Calculated properties

Crystal  Symmetry  System  Theory  Remark  Result
SrMgZn2Ge2  No. 164  -  PBEsol  -  compression modulus 56 GPa
beta1-Cu3Al  Fm-3m  Ti substituting for Al, 1 in 8  r2SCAN+SOC  -  DOS near E_F (about ±0.4 eV) 0.369 states/eV per atom
Ge3SiC4  No. 8  -  PBEsol  -  volume 11.9 Å³/atom
Ti6PtSn  No. 200  -  rev-vdW-DF2  -  DOS near E_F (about ±0.4 eV) 1.220 states/eV per atom
Co3Ni5  No. 25  -  r²SCAN  -  lattice parameter a 2.458 Å; lattice parameter b 3.995 Å; unit-cell parameter c 8.613 Å
HfAuZn4(11-20) surface  No. 191  6.4 Å slab  HISS  doubtful: it includes the strain energy of another functional's geometry  surface energy 1.36 J/m²
Sc2InSe  P63/mmc  -  PBEsol  without LO-TO splitting  ω_max(Γ) 276 cm-1
Rh4CuAl5  P4/mmm  (101) surface, 11.6 Å film  r2SCAN+SOC  -  DOS near E_F (about ±0.2 eV) 0.384 states/eV per atom
V3Cu2(001) surface  No. 139  13.7 Å slab  GAM  doubtful: it includes the strain energy of another functional's geometry  surface energy 1.93 J/m²
La3Ta2N6(101) surface  No. 139  7.9 Å slab  PET-MAD-S 1.6 (machine-learned potential)  -  surface energy 1.26 J/m²
RhPt2CuAl8  No. 89  palladium dopant on a platinum site (Pd_Pt) (next to 8 Al and 2 Cu), 1 out of 4  BEEF-vdW  doubtful: it includes the strain energy of another functional's geometry  energy of substitution 0.56 eV
Sc2BiS  C2/m  -  r²SCAN  -  volume 21.9 Å³/atom